First-principles data

DFT (PBE) gives tetragonal TaVO5 (#107) (remark: doubtful: the gap is so narrow that the bands may be crossed or inverted) a calculated band gap of 0.11 eV.
DFT (PBE) gives cubic CaPb3 (#221) a calculated band gap of 0.00 eV. In experiments on it, the band gap is 0 eV (L1_2, a metal, no gap).
HSEsol predicts that monoclinic Hf2N2O (#9) has a calculated band gap of 3.48 eV.
HSE06 hybrid DFT predicts that orthorhombic dicesium trisulfide (#36) (-1% biaxial strain in the (010) plane) has a calculated band gap of 2.42 eV.